1. N vacancy near the interface of Si<sub>3</sub>N<sub>4</sub> deposited on the polar faces of GaN, amorphous Si<sub>3</sub>N<sub>4</sub> on GaN(000-1) (N face), interface no. 2, 2.2 Å from the interface into the Si<sub>3</sub>N<sub>4</sub>, site with 3 Si nearest neighbours: HISS (remark: one site in one model; one charge is only metastable; the glass itself may hold the carrier; the same calculation in HSE06 missed its lab check) defect transition level (0/-1) above E<sub>V</sub> of GaN 4.48 eV
2. interstitial H in amorphous In-Mg oxide (In:Mg = 5:1), mean over sites: DFT-r2SCAN (remark: a learned potential made the glass; probably too shallow; leaves out levels buried in the valence band, so may be too shallow) occupied H single-particle level referenced to the conduction band edge, charge -1 -0.85 eV
3. thermal ALD of HfSi on Si-terminated HfSi(210) (axes b < c < a) from Hf(N(CH3)2)3Cp, then SiH2Cl2, doses: 10 Pa for 2 s then 100 Pa for 10 s, with 5 s purges: a mean-field microkinetic model on r2SCAN+rVV10//rev-vdW-DF2 (worse than guessing on published processes) (remark: this model missed its lab check; the model has no sink for the precursor's carbon, so any that stays limits growth; no growth of HfSi, with solid SiC favoured; that may be false, as this functional puts deposition too far uphill) net number of Hf atoms deposited per unit area per cycle at 100 °C 0.00 atoms/nm², net number of Si atoms deposited per unit area per cycle at 100 °C 0.00 atoms/nm², net number of Hf atoms deposited per unit area per cycle at 200 °C 0.00 atoms/nm², net number of Si atoms deposited per unit area per cycle at 200 °C 0.00 atoms/nm², net number of Hf atoms deposited per unit area per cycle at 300 °C 0.00 atoms/nm², net number of Si atoms deposited per unit area per cycle at 300 °C 0.00 atoms/nm²
4. diamond cubic Si in Fd-3m, no. 227, germanium on a lattice site next to platinum on a lattice site, overall spin moment 0 μB when the defect charge is +2, 1 μB when it is +1: HISS (remark: the pair isn't bound at some charges; such values missed their lab check) vertical emission energy for radiative electron capture at charge state +2 1.12 eV, vertical valence-band-to-defect transition energy, initial charge +2 0.30 eV
5. gaseous Si(NH2)(OMe)3, name: aminotrimethoxysilane: binary-encounter-Bethe (BEB) theory on G0W0 levels//ωB97X-D3(BJ) (remark: not checked against measurements) Maxwellian EII rate coefficient at kT_e = 2 eV 3.2e-16 m³/s, Maxwellian EII rate coefficient at kT_e = 3 eV 3e-15 m³/s, Maxwellian EII rate coefficient at kT_e = 5 eV 2.1e-14 m³/s, Maxwellian EII rate coefficient at kT_e = 10 eV 1.2e-13 m³/s
6. Co in P63/mmc, in uniaxial strain normal to (0001), lateral lattice held: DFT-PBEsol (remark: not checked against measurements; in PBEsol an instability sets in before the peak) uniaxial-strain ideal strength σ<sub>ideal</sub> at the first Cauchy stress maximum 41.6 GPa, engineering tensile strain at peak stress 24 %, ideal strength σ<sub>max</sub> normalised to the longitudinal elastic modulus 0.088
7. amorphous In-Ga-Zn oxide (In:Ga:Zn = 10:1:1), O atom (neighbours In at 2.12 Å (which has 5 O), Ga at 2.12 Å (5 O), In at 2.24 Å (5 O), In at 2.29 Å (6 O); 2.77 Å from the defect) at interstitial H (charge -1; as H on metal; nearest metals In at 1.8 Å, In at 2.6 Å, In at 2.9 Å, In at 3.0 Å and In at 3.1 Å): DFT-r2SCAN (remark: not checked against measurements; a learned potential made the glass; the structure isn't a minimum in HSE06; usually not the lowest form at this charge; without the cell's charged background, about 0.2 eV higher per unit of positive charge; with the core hole its sign may differ) initial-state O 1s core-level binding energy shift relative to the O average in the defect-free film 0.44 eV, initial-state oxygen 1s core-electron binding energy minus that of the same atom without the defect 0.60 eV
8. amorphous InGaZnO4 of low density (5.24 g/cm³), O atom (bonded to 4 In; to 2 In and 1 Ga without the defect; 2.11 Å from the defect) at an O vacancy with one H 3.9 Å away (charge -1; as H on metal; the missing O was bonded to 2 In and 1 Ga; the metals nearest to the vacant site are In at 1.6 Å, In at 2.0 Å, In at 2.9 Å, In at 3.5 Å and Ga at 3.5 Å): HSE06 on r2SCAN geometries (remark: such values missed their lab check; a learned potential made the glass; metals trap two of the electrons, and in HSE06 such forms are almost never as stable as charge +1) ¹⁷O quadrupolar coupling constant C_Q 2.94 MHz
9. amorphous In-Ga oxide (In:Ga = 1:5), Ga atom (bonded to 5 O at 1.92 to 2.03 Å), defect-free, quenched sample 6: LAK on r2SCAN geometries (remark: such values missed their lab check; a learned potential made the glass; the sign means little, as η is near 1) ⁷¹Ga QCC (C_Q) 16.7 MHz
10. amorphous In-Ga oxide (In:Ga = 1:1), O atom (bonded to 3 In and 1 Ga; 3.23 Å from the defect) at an O vacancy holding one H (charge +1; as H on metal; the missing O was bonded to 2 In and 2 Ga; nearest metals Ga at 1.6 Å, In at 2.2 Å, In at 2.3 Å, Ga at 2.6 Å and Ga at 3.6 Å): DFT-r2SCAN (remark: not checked against measurements; a learned potential made the glass; without the cell's charged background, about 0.2 eV higher per unit of positive charge; with the core hole its sign may differ) initial-state O 1s core-level binding energy shift relative to the O average in the defect-free film 0.03 eV, initial-state oxygen 1s core-electron binding energy minus that of the same atom without the defect 0.16 eV
11. formation of Ru(CO)<sub>3</sub>* and CH<sub>2</sub>CHCHCH<sub>2</sub>* from Ru(CH<sub>2</sub>CHCHCH<sub>2</sub>)(CO)<sub>3</sub>* on ruthenium (0001) precovered with CO at an areal density of 7.5 × 10¹⁴ cm⁻², slab cell with a surface area of 1.59 nm²: harmonic transition-state theory on r2SCAN+rVV10//rev-vdW-DF2 (remark: the same calculation in rev-vdW-DF2 missed its lab check on clean surfaces' barriers; the saddle has no imaginary mode on a rigid slab; may be too fast, as any rise to the separated fragments isn't counted) log10 k<sub>fwd</sub> (s⁻¹) at 200 °C 0.0, log10 k<sub>fwd</sub> (s⁻¹) at 300 °C 2.5, log10 k<sub>fwd</sub> (s⁻¹) at 400 °C 4.2, log10 of the reactive sticking coefficient at 300 °C, neglecting site blocking by the layer 0.0
12. complex of one oxygen vacancy and 2 hydrogen atoms near the interface of SiO<sub>2</sub> on the polar surfaces of GaN, 2.5 Å deep in a-SiO<sub>2</sub> on Ga-face GaN (0001), interface 1: HISS (remark: one site in one model; the defect moves or rebonds away from this site; the same calculation in HSE06 missed its lab check) defect transition level (+2/0) above E<sub>V</sub> of GaN 2.40 eV